Task: estimate the ωB97M-V/SMD//B3LYP-D4 result for In-O bond breaking by HF2⁻(aq) in In2O3 modeled as an InCl2(H2O)-OIn(OH)2(H2O) cluster (pathway with the entering group first bound to the metal, at 1 M etchant with 3 more explicit waters) (remark: this method missed its lab check; includes the metal's uptake of water; the metal may hold too few waters; forms with a further bridge, which can be much lower, were left out).
Answer: electronic reaction energy from the separated reactants to the third intermediate, bond whole, new non-water group on the metal -126.9 kJ/mol, electronic energy of the fourth transition state relative to the separated reactants (In-O breaks and H transfer) -115.4 kJ/mol and electronic energy change from the isolated reactants to the product complex -126.8 kJ/mol

Q: What does HSE06 give for a hydrogen–carbon defect pair (H(i)–C(B)) in c-BN (charge +1, spin 1/2, about C3v symmetry, nucleus: H with 1 N at 1.04 Å and 1 C at 1.27 Å, part of the defect, 1.27 Å from the atom with the most spin)?
A: The ¹H isotropic hyperfine coupling constant is -83.5 MHz, the ¹H dipolar hyperfine coupling T (A∥ = a_iso + 2T) is 73.8 MHz, the Voronoi atomic spin population ρ is 0.110 electrons, the atomic s spin population ρs (PAW sphere) is -0.015 electrons and the spin-up minus spin-down p occupation in the atom's PAW sphere is 0.054 electrons.

Task: estimate the PBEsol with a finer k-mesh on r2SCAN+rVV10 geometries result for (001)-oriented polar orthorhombic HfO2 (space group Pca2_1) between short-circuited (110)-oriented tungsten electrodes (8 cation planes thick, bcc W strained to fit the film, abrupt single-domain model, polarization counted from cubic fluorite, with 1 O removed for each outermost cation at its top interface, polarized toward the top interface) (remark: the same calculation in HSE06 missed its lab check).
Answer: electron Schottky barrier height with polarization pointing away from the interface 1.41 eV, Schottky barrier for electrons ΦBn (P toward the contact) 0.59 eV, hole barrier height for polarization directed away from the interface 2.93 eV and hole Schottky barrier height with polarization pointing toward the interface 3.75 eV

Task: estimate the HSE06 result for a selenium–oxygen defect pair (Se(As)–O(As)) in GaAs (gallium arsenide) (charge +1, spin 1/2, about Cs symmetry, nucleus: As with 4 Ga at 2.45 to 2.47 Å, 10.24 Å from the atom with the most spin) (remark: this charge is never the stable one).
Answer: Voronoi atomic spin population ρ 0.004 electrons and spin-up minus spin-down p occupation in the atom's PAW sphere 0.002 electrons

Task: estimate the r2SCAN with a full core hole result for an O atom (neighbours Ga at 1.85 Å (which has 4 O), Ga at 1.87 Å (4 O), Ga at 1.93 Å (4 O)) in amorphous Ga2O3 (defect-free, quenched sample 6, 1 eV broadening, energy scale calibrated to ZnO's measured peak) (remark: such values missed their lab check; a learned potential made the glass).
Answer: O K-edge onset energy (σ = 0.25 Mb) 533.15 eV, centroid energy of the O K-edge absorption spectrum between 528 and 548 eV 538.77 eV, photon energy of the 1st of 3 absorption maxima at the oxygen K edge 534.6 eV, energy of the 2nd of 3 peaks in the O K-edge XANES 537.2 eV and O K-edge XAS peak energy E_peak (3rd of 3) 543.1 eV

Task: estimate the DD-PBE0 on HSE06 geometries result for a titanium–nitrogen defect pair (Ti(Hf)–N(O)) in HfZrO4 (hafnium zirconium oxide) (Pc) (polar orthorhombic phase, Hf and Zr in alternate (001) planes, charge 0, spin 1/2, on the O site with 2 Hf and 1 Zr at a mean 2.11 Å, about C1 symmetry, nucleus: Zr with 6 O at 2.02 to 2.27 Å and 1 N at 2.29 Å, 2.29 Å from the atom with the most spin) (remark: hardly checked against measurements for such a metal; this charge is never the stable one; the isotropic part lacks core polarization).
Answer: axial hyperfine parameter b of ⁹¹Zr (defined by A∥ = a + 2b) -0.58 MHz

Task: estimate the r2SCAN result for an O atom (bonded to 1 Ga and 3 Zn; 3.66 Å from the defect) at interstitial H (charge -1; as a hydroxyl; nearest metals Zn at 2.5 Å, Zn at 2.5 Å, Zn at 2.8 Å, Zn at 2.9 Å and Ga at 3.0 Å) in Ga-Zn-O in the amorphous phase (Ga:Zn at. ratio 1:5) (remark: such values missed their lab check; a learned potential made the glass; metals trap two of the electrons, and in HSE06 such forms are almost never as stable as charge +1; includes a lasting rearrangement of the glass).
Answer: oxygen-17 quadrupolar coupling C_Q 2.09 MHz and η (EFG) 0.55

Task: estimate the r2SCAN result for H_O (one H on an O site) in amorphous In-Hf-Zn oxide with In:Hf:Zn = 3:1:2 (Hf–H–Hf bridge in charge state 0, bonds of 1.90 and 1.91 Å, min. H···O separation 2.37 Å) (remark: a learned potential made the glass).
Answer: Bader charge of H -0.59 e

Q: What does r2SCAN give for an O atom (bonded to 1 In and 2 Ga; 2.34 Å from the defect) at an O vacancy holding one H (charge -1; as H on metal; the missing O was bonded to 3 Ga; nearest metals Ga at 1.6 Å, In at 2.2 Å, Ga at 2.3 Å, Ga at 2.9 Å and Ga at 3.4 Å) in In-Ga-O in the amorphous phase (In:Ga at. ratio 1:2) (remark: not checked against measurements; a learned potential made the glass; metals trap two of the electrons, and in HSE06 such forms are almost never as stable as charge +1; without the cell's charged background, about 0.2 eV higher per unit of positive charge; with the core hole its sign may differ)?
A: The initial-state O 1s core-level binding energy shift relative to the O average in the defect-free film is 0.26 eV and the O 1s binding energy shift without final-state effects, relative to the same atom in the absence of the defect is -0.02 eV.

Task: estimate the r2SCAN on HSE06 geometries result for Os on Zr's site in monoclinic ZrO2 (P21/c) (charge -1, spin 1/2, about C1 symmetry, nucleus: O with 3 Zr at 2.14 to 2.28 Å and 1 Os at 2.16 Å, 2.16 Å from the atom with the most spin) (remark: in a test radical the isotropic part was over 25% off the all-electron value).
Answer: isotropic part of the ¹⁷O hyperfine tensor -11.6 MHz and uniaxial hyperfine constant b of the oxygen-17 nucleus (A∥ = a + 2b) -4.24 MHz

Q: What does rev-vdW-DF2 give for the band of the antisymmetric Hf-Cl stretch of Cl bonded to Hf (one mode per cell) at the reacting site after the step S-H* + HfCl4 → S-HfCl3* + HCl on dimerized Ge(100)-(2×1) slab with one Ge–SH and one Ge–H bond per dimer (all Ge–SH on the same side of the row) (cell covering 1.3 square nanometres) (remark: the product may have lower forms)?
A: The harm. freq. is 325 cm^-1.

Task: estimate the G0W0@ωB97X-D3(BJ)//ωB97X-D3(BJ) result for gaseous Ru(PH3) (name: (phosphine)ruthenium) (remark: not checked against measurements; a species has a lower, rearranged form).
Answer: ionisation energy of occupied level 1, counted from the highest, degenerate levels grouped 5.8 eV, ionisation energy of occupied level 2, counted from the highest, degenerate levels grouped 7.0 eV, ionisation energy of occupied level 3, counted from the highest, degenerate levels grouped 7.2 eV, ionisation energy of occupied level 4, counted from the highest, degenerate levels grouped 8.2 eV, ionisation energy of occupied level 5, counted from the highest, degenerate levels grouped 8.9 eV and ionisation energy of occupied level 6, counted from the highest, degenerate levels grouped 11.3 eV

Task: estimate the r2SCAN result for an O atom (bonded to 3 In; to 4 In without the defect; 3.32 Å from the defect) at interstitial H (charge -1; as a hydroxyl; nearest metals In at 2.6 Å, In at 3.0 Å, In at 3.0 Å, In at 3.3 Å and In at 3.3 Å) in In-Zn-O in the amorphous phase (In:Zn at. ratio 5:1) (remark: such values missed their lab check; a learned potential made the glass; the structure isn't a minimum in HSE06; it may ionize in a larger cell; metals trap two of the electrons, and in HSE06 such forms are almost never as stable as charge +1; includes a lasting rearrangement of the glass).
Answer: oxygen-17 quadrupolar coupling C_Q -2.21 MHz and η (EFG) 0.88

Q: What does transition-state theory with Eckart tunneling on ωB97M-V//ωB97X-D3(BJ) give for the gas-phase reaction ZrCl2I2 + HI → ZrClI3 + HCl (remark: this method missed its lab check on rates)?
A: The log10 of the bimolecular rate constant in cm³/(molecule·s) at 100 °C (high-pressure limit) is -19.9, the log10 of the bimolecular rate constant in cm³/(molecule·s) at 200 °C (high-pressure limit) is -18.5, the log10 of the bimolecular rate constant in cm³/(molecule·s) at 300 °C (high-pressure limit) is -17.6 and the log10 of the bimolecular rate constant in cm³/(molecule·s) at 400 °C (high-pressure limit) is -16.9.

Q: What does B3LYP-D4/C-PCM give for TS-2 of aqueous OH⁻ attack, with N(CH3)4⁺, cleaving the Si–O bond in Si(OH)F2-OSi(OH)3, a SiO2 cluster model (3 further explicit waters, etchant at 1 mol/L, its parts already together, associative path; at this point: 2 H transfers)?
A: The Si-O bond distance (bond to the leaving group) is 1.651 Å and the modulus of the imaginary frequency ωi is 1086 cm^-1.

Task: estimate the HSE06 on r2SCAN geometries result for a Zn atom (bonded to 5 O at 1.90 to 2.48 Å) in amorphous In-Zn oxide (In:Zn = 2:1) (defect-free, quenched sample 4) (remark: such values missed their lab check; a learned potential made the glass).
Answer: electric quadrupole interaction constant C_Q(⁶⁷Zn) 46.6 MHz

Task: estimate the rev-vdW-DF2 result for Ni(CH2CHCH2)Cp adsorbed on Al/Ni-terminated NiAl(110) precovered with 5.3 CH3 per nm² (0.94 nm² cell) (remark: this method missed its lab check on clean surfaces).
Answer: formation energy with respect to gas-phase allyl(cyclopentadienyl)nickel -0.66 eV and shift in adsorption energy vs. the clean surface (positive if weaker) -0.06 eV

Task: estimate the LAK on r2SCAN geometries result for an O atom (bonded to 1 In, 1 Ga and 2 Zn; 2.74 Å from the defect) at an O vacancy holding two H (charge 0; as two H on metals; the missing O was bonded to 2 In and 2 Zn; nearest metals Zn at 1.8 Å, In at 2.2 Å, In at 2.4 Å, Zn at 2.6 Å and Ga at 3.3 Å) in In-Ga-Zn oxide (amorphous, 1:1:2 metal atomic ratio) (remark: such values missed their lab check; a learned potential made the glass).
Answer: oxygen-17 quadrupolar coupling C_Q -1.31 MHz

Q: What does LAK on r2SCAN geometries give for a Ga atom (bonded to 4 O; to 5 O without the defect; 3.67 Å from the defect) at an O vacancy (charge 0; the missing O was bonded to 3 Ga; nearest metals Ga at 1.5 Å, Ga at 1.8 Å, Ga at 2.4 Å, Ga at 2.9 Å and In at 3.6 Å) in amorphous In-Ga oxide (In:Ga = 1:5) (remark: such values missed their lab check; a learned potential made the glass)?
A: The ⁷¹Ga NMR quadrupolar coupling parameter C_Q is 29.3 MHz.

Task: estimate the r2SCAN result for an In atom (bonded to 5 O at 2.04 to 2.17 Å) in In-Ga-Zn oxide (amorphous, 3:2:1 metal atomic ratio) (pristine, quenched model 8) (remark: such values missed their lab check, which had only other elements; a learned potential made the glass).
Answer: ¹¹⁵In quadrupolar coupling constant C_Q -212 MHz and η (EFG) 0.87

Task: estimate the r2SCAN+rVV10 result for the band of the wag of NH2 bonded to Hf and Si (mixed with the skeletal bend at Si bonded to four N; the lower in wavenumber of 2 such; one mode per cell) at the reacting site before the step N-H* + N-Hf(NH2)3* → (N)2Hf(NH2)2* + NH3 (earlier: HfCl4 binds at N-H and loses Cl as HCl, then NH3 replaces the grafted group's Cl with NH2, releasing HCl (three times)) on NH2/NH-terminated β-Si3N4(0001) (6.0 NH2 nm⁻², 6.0 NH nm⁻²) (cell covering 1.5 square nanometres) (remark: not checked against measurements; less sure, as it couples to atoms that were held).
Answer: IR intensity per cell with the field normal to the surface 0.0 km/mol

Task: estimate the LDA on r2SCAN+rVV10 geometries result for the short-circuited TiN(111)/Pca2_1-Hf0.5Zr0.5O2(001)/TiN(111) heterostructure with each electrode terminated by its Ti plane (8 cation planes thick, ordered alloy, rock-salt TiN strained to fit the film, abrupt single-domain model, polarization counted from cubic fluorite, with Al in place of the metal of the electrode's first plane at its top interface) (remark: not checked against measurements).
Answer: energy asymmetry between the polar states, E(Pup) − E(P_down) 0.19 J m⁻²

Task: estimate the G0W0@ωB97X-D3(BJ)//ωB97X-D3(BJ) result for gaseous MoCp2Cl2 (name: dichlorobis(cyclopentadienyl)molybdenum) (remark: not checked against measurements).
Answer: ionisation energy of occupied level 1, counted from the highest, degenerate levels grouped 7.0 eV, ionisation energy of occupied level 2, counted from the highest, degenerate levels grouped 8.7 eV, ionisation energy of occupied level 3, counted from the highest, degenerate levels grouped 8.9 eV, ionisation energy of occupied level 4, counted from the highest, degenerate levels grouped 9.1 eV, ionisation energy of occupied level 5, counted from the highest, degenerate levels grouped 10.1 eV and ionisation energy of occupied level 6, counted from the highest, degenerate levels grouped 10.4 eV

Task: estimate the DD-PBE0 on HSE06 geometries result for a zirconium–lanthanum defect pair (Zr(Hf)–La(Hf)) in monoclinic HfO2 (charge 0, spin 1/2, about C1 symmetry, nucleus: Hf with 7 O at 2.03 to 2.22 Å, 3.12 Å from the atom with the most spin).
Answer: Voronoi atomic spin population ρ -0.004 electrons